{"compound": "tantalum tungsten molybdenum selenide (TaWMo₂Se₈)", "space_group": "Cm", "system": "Nb incorporated on the Mo sublattice (Nb_{Mo}) (site 1 of 2), 1 out of 4", "method": "DFT (LDA)", "remark": "doubtful: it includes the strain energy of another functional's geometry", "ΔE_sub [eV]": -0.6}